r2SCAN meta-GGA predicts that Cd2GeS4 (space group I-42m) has a bulk modulus of 35 GPa.

MACE-MPA-0 (machine-learned potential) gives Pd3Al (space group Pm-3m, No. 221) a G_VRH of 55.72 GPa, a Hill Young's modulus EH of 148.5 GPa, a stiffness matrix element C11 of 189.3 GPa, a stiffness matrix element C12 of 127.5 GPa, a stiffness matrix element C44 of 82.60 GPa and an isotropic Poisson ratio (VRH) of 0.333.

DFT (PBEsol) gives Rb2LaLuTe4 (space group P2/m, No. 10) a mh* (harmonic average over directions) of 0.374 m0, a G_VRH of 16.47 GPa, a Hill Young's modulus EH of 41.48 GPa, an isotropic Poisson ratio (VRH) of 0.259 and a longitudinal sound speed in the polycrystalline material of 3.023 km s⁻¹.

MACE-MPA-0 (machine-learned potential) predicts that NbRh5 (space group Cmmm, No. 65) (-0.8% isotropic strain within the (010) plane) has a strain energy of 2.289 meV per atom and an average in-plane stress (tensile positive) of -3.157 GPa.

PET-OMat-S (machine-learned potential) gives orthorhombic TiNiSi (space group Pnma, No. 62) (+1.2% shear, axes [010] and [001]) a strain energy of 0.639 meV per atom and a tangential stress of 1.302 GPa.

AM05 predicts that SrPtGa6 (space group P4/mmm, No. 123) (remark: doubtful: it includes the strain energy of another functional's geometry) has a formation energy from the elements of -0.51 eV/atom.

DFT (PBEsol) gives Au3NbTe4 (space group Ima2, No. 46) a calculated band gap Eg of 0.00 eV.

PET-OMat-S (machine-learned potential) gives Sr2Pt3Sb4 (space group P-4m2, No. 115) a formation energy from the elements of -0.68 eV/atom.